Computed values

compound	space group	case	theory	remark	surface energy [J/m^2]
Ta3W	R-3m	(0001) surface, 4.7 Å film	PET-MAD-S 1.6 (machine-learned potential)	-	3.2
(110)-oriented tetragonal CuNi₂Co surface	P4/mmm	film 3.5 angstroms in thickness	HSE12s	doubtful: it includes the strain energy of another functional's geometry	1.0
Sc2IrCoGa4	Amm2	(010) surface, 6.1 Å film	HISS	doubtful: it includes the strain energy of another functional's geometry	1.8
(100)-oriented tetragonal BiBaS₂F surface	P4/nmm	film 8.4 angstroms in thickness	DFT-HSE06	-	0.3
LuPb2	I4/mmm	(100) surface, 5.8 Å film	r2SCAN+SOC	-	0.7
V8Co	I4/mmm	(110) surface, 18.5 Å film	DFT-HSE06	doubtful: it includes the strain energy of another functional's geometry	3.0
(100)-oriented tetragonal Nb₂TaC₃ surface	P4/nmm	film 9.4 angstroms in thickness	SG4	doubtful: it includes the strain energy of another functional's geometry	3.5
(100)-oriented tetragonal GaPt₂SrGe surface	P4/nmm	film 8.6 angstroms in thickness	r2SCAN+D3(BJ)	-	1.2
(101)-oriented tetragonal Ga₆Sr surface	P4/nbm	film 7.2 angstroms in thickness	DFT-HSE06	doubtful: it includes the strain energy of another functional's geometry	0.8
(11-20)-oriented trigonal Cu₂LaSrAs₂ surface	P-3m1	film 6.2 angstroms in thickness	PET-MAD-S 1.6 (machine-learned potential)	-	1.1
(100)-oriented tetragonal ZrScSi surface	P4/nmm	film 16.0 angstroms in thickness	SOGGA	doubtful: it includes the strain energy of another functional's geometry	1.8
(100)-oriented tetragonal Y₂CaO₂ surface	I4/mmm	film 9.7 angstroms in thickness	DFT-r2SCAN	-	0.8